First-principles data

hybrid DFT (HSE06) predicts that a Si vacancy near the interface of SiO2 on the polar faces of 4H-SiC (3.2 Å into the 4H-SiC from interface 1, the Si face, (0001), of 4H-SiC against SiO2, at a site bonded to 4 C) (remark: one site in one model; a metastable level; the defect moves or rebonds away from this site; this method missed its lab check) has a position of the +1/0 charge transition level relative to the valence-band maximum of 4H-SiC of 2.29 eV, a (+1/0) level below EC of 4H-SiC of 0.84 eV, a +1/0 CTL referenced to the VBM of amorphous SiO2 of 4.43 eV, an EC − Et (+1/0, a-SiO2) of 3.05 eV, a position of the 0/-1 charge transition level relative to the valence-band maximum of 4H-SiC of 1.45 eV and a (0/-1) level below EC of 4H-SiC of 1.68 eV.